Computed values

We ran PBEsol on Mg2HgZnS4 in I-42m, no. 121 and found that its length of lattice vector a is 5.665 Å, its c is 11.11 Å, its D_calc is 4.125 g/cc, its nearest-neighbor distance averaged over all atoms is 2.383 Å and its mean interatomic distance between magnesium and its 4 nearest neighbouring atoms is 2.440 Å.

We ran PBEsol on K2TlAgH4 in Imm2, no. 44 and found that its incompressibility is 22 GPa.